Task: estimate the DFT-r2SCAN result for rhombohedral niobium gallium carbide (space group R3m).
Answer: interband part of Im ε(ω) at a photon energy of 3 eV 18 and interband part of Im ε(ω) at a photon energy of 5 eV 13

Task: estimate the DFT-r2SCAN result for monoclinic YScHf2As4 (space group P2/m).
Answer: maximum ρλ over the transport axes 17.0 ×10⁻¹⁶ Ω m²

Task: estimate the DFT-r2SCAN result for trigonal Ba6Rh2Te (space group P-31m).
Answer: electron occupation of the 5p subshell per tellurium atom 5.4 and centroid of the occupied Te 5p PDOS (E_F = 0) -3.02 eV

Task: estimate the r2SCAN+U result for MnAm2SbO7 (space group Imma).
Answer: average Bader volume of Mn 8.7 Å3, average Bader volume of Am 16.9 Å3, average Bader volume of Sb 9.2 Å3 and average Bader volume of O 12.8 Å3

Task: estimate the DFT-r2SCAN result for KNaTeO3 (space group P-3).
Answer: effective mass of electrons in the (001) plane 1.2 mₑ and electron effective mass along [001] 4.0 mₑ

Task: estimate the DFT-r2SCAN result for pseudowollastonite-type barium metagermanate (space group C2/c).
Answer: electron effective mass 0.47 mₑ

Task: estimate the DFT-r2SCAN result for orthorhombic RbBa2BiO5 (space group Immm).
Answer: modulus of the barium nuclear quadrupole coupling e²Qq/h 49.3 MHz, highest Ba NQR frequency 28.2 MHz, zz component of the Bi electric-field-gradient tensor in its principal axis system 31.0 ×10²¹ V/m², (V_xx − V_yy)/V_zz at the Bi site 0.51, modulus of the bismuth nuclear quadrupole coupling e²Qq/h 316 MHz and highest Bi NQR frequency 51.6 MHz

Q: What does DFT-HSE06 give for tetragonal CaIr4In2Ge4 (space group I-42m)?
A: The theoretical direct band gap is 0.90 eV, the theoretical E_gap with SO coupling is 0.20 eV and the theoretical minimum direct band gap with spin-orbit coupling is 0.72 eV.